Computed values

intermetallic AgCu5Zn4 [#123], substitutional Au on the Ag site, 1 of 4 replaced | vdW-DF2 (remark: doubtful) | electronic DOS in a window of about ±0.4 eV centered on the Fermi energy 0.267 states/eV per atom